## monoclinic Zn₄SnMgO₆ in Cm, monoclinic
SevenNet-l3i5 (machine-learned potential) results
remark: doubtful: the cell and its end members may not have kept one structure
excess enthalpy over a mechanical mixture of Cm MgZn₂O₃ and Cm SnZn₂O₃: 29.80 meV/atom